- AuCrTe2 [P-3m1]: LDA (VWN) density of states N(E) averaged over approximately E_F ± 0.4 eV 0.452 states/eV per atom, maximum site-projected spin moment 3.278 Bohr magnetons
- trigonal vanadium niobium nitride VNbN2 [P321]: DFT (PBEsol) density of states N(E) averaged over approximately E_F ± 0.4 eV 0.252 states/eV per atom
- orthorhombic W2C: PW91 density of states N(E) averaged over approximately E_F ± 0.4 eV 0.486 states/eV per atom
- hexagonal tantalum manganese boride TaMnB4 [P63mc], no spin: DFT (PBE) density of states N(E) averaged over approximately E_F ± 0.4 eV 0.524 states/eV per atom
- monoclinic Ni2CoGeSi2 [Pm], +3% biaxial strain in the (001) plane: DFT (PBEsol) density of states N(E) averaged over approximately E_F ± 0.4 eV 0.300 states/eV per atom, elastic strain energy 13.34 meV atom⁻¹, mean in-plane normal stress in the tension-positive convention 6.210 GPa
- Nb2C [Pbcn], on the lattice of Mo2C: DFT (PBE) density of states N(E) averaged over approximately E_F ± 0.4 eV 0.469 states/eV per atom
- orthorhombic chromium antimonide CrSb2 [Pnn2], -3.6% uniaxial strain along [010]: DFT (PBE) density of states N(E) averaged over approximately E_F ± 0.4 eV 0.346 states/eV per atom, maximum site-projected spin moment 2.267 Bohr magnetons [observed: unstrained CrSb2 (marcasite/loellingite type, Pnnm): ordered moment = 1.94 μB (for Cr, 4 K, neutron diffraction)]
- orthorhombic tantalum niobium selenide TaNbSe5 [Cmcm]: r²SCAN+rVV10 density of states N(E) averaged over approximately E_F ± 0.4 eV 0.490 states/eV per atom
- monoclinic GaInBSb3 [Cm], +1% uniaxial strain along [010]: DFT (PBE) density of states N(E) averaged over approximately E_F ± 0.4 eV 0.113 states/eV per atom, elastic strain energy 0.640 meV atom⁻¹, σ (uniaxial, tension positive) 0.757 GPa
- orthorhombic Co2Si: DFT (PBEsol) density of states N(E) averaged over approximately E_F ± 0.4 eV 0.967 states/eV per atom, spin polarization P close to the Fermi level -4.94 %, maximum site-projected spin moment 0.287 Bohr magnetons
- hexagonal SbVS4 [P63/mmc], on the lattice of SbVSe4: optB86b-vdW density of states N(E) averaged over approximately E_F ± 0.4 eV 0.678 states/eV per atom, spin polarization P close to the Fermi level 53.39 %, maximum site-projected spin moment 1.122 Bohr magnetons
- monoclinic ordered SnS0.75Se0.5Te0.75 [Pm]: PBE+D3(BJ) density of states N(E) averaged over approximately E_F ± 0.4 eV 0.289 states/eV per atom